crystal & space group & case & theory & remark & result \\
\hline
MgSn2S2Se & I4/mmm & using the MgPb2S2Se cell parameters & r2SCAN & - & calculated Eg (direct) 0.985 eV \\
Au2Al & P63/mmc & - & PET-OMat-S (machine-learned potential) & - & atomic volume 18 Å³/atom \\
Al4S4BrClI2 & P1 & - & HSE06+D3(BJ) & without LO-TO splitting & highest phonon wavenumber at q = 0 (without LO–TO splitting) 554 1/cm \\
Cs2NaSbSe4 & I-42m & - & PBEsol & - & Hill shear modulus 5.20 GPa; Young's modulus E in the Hill approximation 13.97 GPa; elastic tensor component C11 30.85 GPa; elastic tensor component C12 7.64 GPa; elastic tensor component C13 5.34 GPa \\
Hf2V3Ni & R-3m & - & r²SCAN+rVV10 & - & ΔEf -0.2 eV atom⁻¹ \\
CsAcTeSe & R3m & - & SevenNet-l3i5+D3(BJ) (machine-learned potential) & without LO-TO splitting & highest phonon wavenumber at q = 0 (without LO–TO splitting) 130 1/cm \\
ScRhAu4 & C2/m & - & r2SCAN & - & average DOS within approximately ±0.2 eV of the Fermi level 0.524 states/eV per atom; direction-averaged Drude plasma frequency 4.083 eV; ρ0λ averaged over transport directions 14.75 10⁻¹⁶ Ω m² \\
MoRh2Zn & P4/mmm & - & PBEsol & - & elastic tensor component C13 184.3 GPa; elastic tensor component C33 303.2 GPa; elastic tensor component C44 147.6 GPa; direction-averaged Drude plasma frequency 6.461 eV; ab-plane unscreened plasma frequency 6.566 eV; ħω_p,c 6.247 eV \\
ZrNiCuAl & F-43m & under biaxial strain of -0.75% in the (001) plane & TPSS & - & average DOS within approximately ±0.2 eV of the Fermi level 0.438 states/eV per atom; average electron speed at the Fermi level 3.707 10⁵ m/s; energy relative to the unstrained structure 0.965 meV atom⁻¹; avg. in-plane stress (+ = tension) -1.229 GPa \\
ZrSn2S2Se4 & P3m1 & +2.4% strain applied along the [0001] axis & rVV10 & - & atomic volume 26 Å³/atom \\
ZnIn & P63/mmc & - & PET-OMAD-S (machine-learned potential) & - & atomic volume 21 Å³/atom \\
VPd7 & I4/mmm & - & PBEsol & - & frequency of the lowest Γ-point optical mode (negative values denote imaginary frequencies) 110.2 1/cm \\